Within r²SCAN+D3(BJ), Mg3H4O5 (P-3m1) is found to have a direction-averaged hole mass m_h (harmonic mean) of 1.276 m₀.
t-ZrO2 was studied in PET-MAD-S 1.6+D3(BJ) (machine-learned potential), where its wavenumber of the lowest-lying optical phonon at the Brillouin zone centre (negative if imaginary) equals 84.62 1/cm.
Within DFT-LDA, MgAl (P2/m) (+1% uniaxial deformation along [001], cell otherwise fixed) is found to have a DOS within ~0.2 eV of E_F of 0.447 states/eV per atom, an energy relative to the unstrained structure of 0.409 meV per atom and a σ_uniaxial (tensile > 0) of 0.809 GPa.
Within DFT (PBEsol), Hf2ZrGeO8 (P2/m) is found to have a wavenumber of the lowest-lying optical phonon at the Brillouin zone centre (negative if imaginary) of 85.75 1/cm, an average high-frequency dielectric constant of 4.836 and a long-wavelength index of refraction (isotropic average) of 2.199.